1. reaction Co(CO)$_4$* → Co(CO)$_3$* + CO* on Si-terminated CoSi$_2$(111) precovered with 5.4 CH$_3$ per nm², supercell area of 1.12 nm²: rev-vdW-DF2 (remark: this method missed its lab check on clean surfaces' barriers; the surface itself rearranges; only an estimate, as no saddle converged) activation energy from the adsorbed reactant 0.34 eV
2. H transfer to the surface (Si$_2$H$_6$* → SiH$_3$SiH$_2$* + H*) on the Si-terminated (112) slab of tetragonal MoSi$_2$ with a preadsorbed I layer of 5.6 atoms nm⁻², supercell area of 1.24 nm²: RPBE//rev-vdW-DF2 (remark: the surface itself rearranges; the barrier may be far too high, as the path may not begin at the reactant's lowest pose; the layer rearranges into a higher form than its reference, and a lower one may exist; the search may have missed a lower arrangement of the layer; the reactant is unbound in this method, so this means little) activation energy from the adsorbed reactant 1.61 eV
3. dissociation of adsorbed cyclo[CCCCHCHCH] into cyclo[CCCCCHCH]* and H* on Si/Ti-terminated Ti$_5$Si$_3$(0001): optB88-vdW//rev-vdW-DF2 (remark: the same calculation in rev-vdW-DF2 missed its lab check; the program warned about an electronic state) activation energy from the adsorbed reactant 2.41 eV
4. NH$_3$* dissociation to NH$_2$* and H* on the Ru(10$\bar{1}$5) surface at a Cp precoverage of 1.8 nm⁻², supercell area of 1.69 nm²: r²SCAN+rVV10//rev-vdW-DF2 (remark: the same calculation in rev-vdW-DF2 missed its lab check on clean surfaces' barriers) activation energy from the adsorbed reactant 0.86 eV, reverse activation energy relative to the separately adsorbed products 1.66 eV
5. reaction Hf(CH3O)(MeCp)2(NH)* → Hf(CH3O)(MeCp)2* + NH* on Hf/N-terminated HfN(100): RPBE//rev-vdW-DF2 activation energy from the adsorbed reactant 1.45 eV
6. adsorbed Si(CH$_3$)$_2$(CHCH$_2$) splitting into adsorbed Si(CH$_3$)$_2$ and CH$_2$CH on the η2-CuAl(001) slab (Al/Cu-terminated, axes b < c < a): r²SCAN+rVV10//rev-vdW-DF2 (remark: the same calculation in rev-vdW-DF2 missed its lab check) activation energy from the adsorbed reactant 1.62 eV
7. loss of one H atom from adsorbed CHCCHCC to the Al/Ru-terminated RuAl(110) surface, leaving CCCHCC* and H*: optB88-vdW//rev-vdW-DF2 (remark: the same calculation in rev-vdW-DF2 missed its lab check) activation energy from the adsorbed reactant 0.96 eV
8. dissociation of adsorbed CH$_3$CH(CH$_3$)OH into adsorbed CH$_3$C(CH$_3$)OH and H on Cl-precovered Mo(110) (8.0 Cl atoms per nm²), supercell area of 1.12 nm²: optB88-vdW//rev-vdW-DF2 (remark: the same calculation in rev-vdW-DF2 missed its lab check on clean surfaces' barriers; the layer rearranges into a higher form than its reference, and a lower one may exist; the barrier may be too low, as DFT didn't follow the whole path) activation energy from the adsorbed reactant 1.54 eV, energy of the activated complex relative to the reactant in the gas phase 0.92 eV
9. reaction TiCpCl2* → TiCl2* + (Cp)* on Si-terminated TiSi(210) (axes b < c < a): r²SCAN+rVV10//rev-vdW-DF2 (remark: the same calculation in rev-vdW-DF2 missed its lab check; DFT didn't follow the whole path) activation energy from the adsorbed reactant 1.23 eV
10. reaction cyclo[CH2CH2CH2CHCHCH]* → chd* + H* on Si/Ti-terminated C54-TiSi2(131) (axes a < b < c), chd: 1,3-cyclohexadiene: rev-vdW-DF2 (remark: this method missed its lab check) activation energy from the adsorbed reactant 0.38 eV
11. bond scission step c-[C(CO)CHCHCHCH]* → c-[CCHCHCHCH]* + CO* on Rh(100): optB88-vdW//rev-vdW-DF2 (remark: the same calculation in rev-vdW-DF2 missed its lab check) activation energy from the adsorbed reactant 0.79 eV, energy of the activated complex relative to the reactant in the gas phase -2.99 eV
12. the reaction IrO(CH2CHCHCH2)* → Ir(CH2CHCHCH2)* + O* on Ir(211): rev-vdW-DF2 (remark: this method missed its lab check) activation energy from the adsorbed reactant 0.56 eV
13. SiHCl$_3$* → SiHCl$_2$* + Cl* step on Ni-terminated δ-Ni$_2$Si(100), indexed with b < a < c, at an Si precoverage of 13.4 nm⁻², supercell area of 1.05 nm²: r²SCAN+rVV10//rev-vdW-DF2 (remark: the same calculation in rev-vdW-DF2 missed its lab check on clean surfaces' barriers) activation energy from the adsorbed reactant 0.52 eV, energy of the activated complex relative to the reactant in the gas phase 0.04 eV
14. the reaction TiF2* → TiF* + F* on Al-terminated γ-TiAl(110) precovered with 17.5 Al per nm², 1.37 nm² cell: RPBE//rev-vdW-DF2 activation energy from the adsorbed reactant 0.51 eV, reverse activation energy relative to the separately adsorbed products 0.44 eV, coverage-induced shift of the transition-state energy from its clean-surface value, both relative to the gas phase -0.16 eV
15. SiCl$_4$(ads) → SiCl$_3$(ads) + Cl(ads) on Si-terminated NiSi$_2$(111), CH$_2$CHCH$_2$-precovered at 5.2 nm⁻², supercell area of 1.15 nm²: rev-vdW-DF2 (remark: this method missed its lab check on clean surfaces' barriers; the surface itself rearranges; the layer has a lower arrangement that the search missed; the search may have missed a lower arrangement of the layer; the barrier may be too low, as DFT didn't follow the whole path) activation energy from the adsorbed reactant 2.19 eV
16. SiHCl$_3$(ads) → SiHCl$_2$(ads) + Cl(ads) on Si-terminated NbSi$_2$(10$\bar{1}$2), CH$_3$-precovered at 7.8 nm⁻², supercell area of 1.53 nm²: rev-vdW-DF2 (remark: this method missed its lab check on clean surfaces' barriers; the surface itself rearranges; the barrier may be too high, as the path starts above the reactants' lowest state; the layer rearranges into a higher form than its reference, and a lower one may exist; may include a further rebuilding of the surface; the barrier may be too low, as DFT didn't follow the whole path) activation energy from the adsorbed reactant 2.47 eV, reverse activation energy relative to the separately adsorbed products 2.76 eV
17. CH$_3$O* + SiI* formation from SiIOCH$_3$* on the (210) plane of HfSi with a terminating Si layer (unit cell edges b < c < a): RPBE//rev-vdW-DF2 activation energy from the adsorbed reactant 0.50 eV
18. the reaction NiCl2* → NiCl* + Cl* on Ni/Si-terminated NiSi(111) precovered with 7.8 Ni per nm², 1.16 nm² cell: optB88-vdW//rev-vdW-DF2 (remark: the same calculation in rev-vdW-DF2 missed its lab check on clean surfaces' barriers; it may split as it lands; the barrier may be too high, as the path starts above the reactants' lowest state; the saddle has no imaginary mode on a rigid slab) activation energy from the adsorbed reactant 0.21 eV
19. surface decomposition of PF$_3$* to PF$_2$* + F* on the Al termination of NiAl(100): rev-vdW-DF2 (remark: this method missed its lab check; further bonds break past the saddle) activation energy from the adsorbed reactant 0.07 eV, energy of the activated complex relative to the reactant in the gas phase -2.27 eV
20. SiHBr$_2$(ads) → SiHBr(ads) + Br(ads) on the W(110) surface: rev-vdW-DF2 (remark: this method missed its lab check) activation energy from the adsorbed reactant 0.00 eV
21. reaction SiH3Cl* → SiH2Cl* + H* on Si-terminated IrSi(011) (axes b < a < c) precovered with 2.5 CH2CHCH2 per nm², supercell area of 1.57 nm²: optB88-vdW//rev-vdW-DF2 (remark: the same calculation in rev-vdW-DF2 missed its lab check on clean surfaces' barriers; the layer rearranges into a higher form than its reference, and a lower one may exist; DFT didn't follow the whole path) activation energy from the adsorbed reactant 0.45 eV, reverse activation energy relative to the separately adsorbed products 2.29 eV, energy of the activated complex relative to the reactant in the gas phase 0.04 eV, coverage-induced shift of the transition-state energy from its clean-surface value, both relative to the gas phase 0.42 eV
22. cyclo[CH$_2$CH$_2$CH$_2$CHCH]* + * → cyclo[CH$_2$CH$_2$CHCHCH]* + H* over Pt(111): optB88-vdW//rev-vdW-DF2 (remark: the same calculation in rev-vdW-DF2 missed its lab check) activation energy from the adsorbed reactant 0.86 eV, energy of the activated complex relative to the reactant in the gas phase -0.83 eV
23. reaction Ta((CH3)3CN)(N(CH3)2)2(NH)* → Ta((CH3)3CN)(N(CH3)2)(NH)* + N(CH3)2* on N-terminated ε-TaN(10-11): r²SCAN+rVV10//rev-vdW-DF2 (remark: the same calculation in rev-vdW-DF2 missed its lab check) activation energy from the adsorbed reactant 0.55 eV
24. reaction Cu(P(CH3)3)(acac)* → Cu(P(CH3)3)* + acac* on Al-terminated θ-CuAl2(001) precovered with 16.4 H per nm², 1.83 nm² cell, acac: acetylacetonate: optB88-vdW//rev-vdW-DF2 (remark: the same calculation in rev-vdW-DF2 missed its lab check on clean surfaces' barriers; the surface itself rearranges; a bond is so stretched that an adsorbate may be little more than its pieces; the layer rearranges into a higher form than its reference, and a lower one may exist; an adsorbed state may be short-lived; it may split as it lands; may include a further rebuilding of the surface; further bonds break past the saddle) activation energy from the adsorbed reactant 0.10 eV
25. HCN* dissociation into CH* + N* on ScSi(010) (Sc/Si termination, c < a < b setting): optB88-vdW//rev-vdW-DF2 (remark: the same calculation in rev-vdW-DF2 missed its lab check) activation energy from the adsorbed reactant 0.91 eV, energy of the activated complex relative to the reactant in the gas phase -0.95 eV
26. reaction MoCp2* → Mo(cyclo[CCHCHCHCH])(Cp)* + H* on Si-terminated Mo5Si3(110): optB88-vdW//rev-vdW-DF2 (remark: the same calculation in rev-vdW-DF2 missed its lab check) activation energy from the adsorbed reactant 0.29 eV
27. dissociation of Si$_2$H$_6$* into SiH$_3$SiH$_2$* and H* on the Si-terminated (112) surface of tetragonal WSi$_2$ precovered with 9.6 Si/nm², supercell area of 1.24 nm²: optB88-vdW//rev-vdW-DF2 (remark: the same calculation in rev-vdW-DF2 missed its lab check on clean surfaces' barriers; the surface itself rearranges) activation energy from the adsorbed reactant 0.52 eV, reverse activation energy relative to the separately adsorbed products 1.17 eV, energy of the activated complex relative to the reactant in the gas phase -0.19 eV, coverage-induced shift of the transition-state energy from its clean-surface value, both relative to the gas phase -0.10 eV
28. the reaction AlFI* → AlF* + I* on Al-terminated Ni2Al3(10-11): r²SCAN+rVV10//rev-vdW-DF2 (remark: the same calculation in rev-vdW-DF2 missed its lab check) activation energy from the adsorbed reactant 0.22 eV
29. SiH$_2$Cl$_2$(ads) → SiH$_2$Cl(ads) + Cl(ads) on Si-terminated Mo$_3$Si(110), PF$_3$-precovered at 3.7 nm⁻², supercell area of 1.35 nm²: optB88-vdW//rev-vdW-DF2 (remark: the same calculation in rev-vdW-DF2 missed its lab check on clean surfaces' barriers; the layer rearranges into a higher form than its reference, and a lower one may exist; an adsorbed state may be short-lived) activation energy from the adsorbed reactant 0.31 eV
30. the reaction Pt(CH2CHCH2)2* → Pt(CH2CHCH2)* + CH2CHCH2* on Si-terminated PtSi(011) (axes b < a < c) precovered with 5.7 I per nm², 1.58 nm² cell: r²SCAN+rVV10//rev-vdW-DF2 (remark: the same calculation in rev-vdW-DF2 missed its lab check on clean surfaces' barriers; the surface itself rearranges; the layer rearranges into a higher form than its reference, and a lower one may exist; an adsorbed state may be short-lived) activation energy from the adsorbed reactant 0.28 eV
31. the reaction ZrCp2Cl* → ZrCp2* + Cl* on Al-terminated D023-ZrAl3(110): r²SCAN+rVV10//rev-vdW-DF2 (remark: the same calculation in rev-vdW-DF2 missed its lab check; the barrier may be far too high, as the path may not begin at the reactant's lowest pose) activation energy from the adsorbed reactant 0.80 eV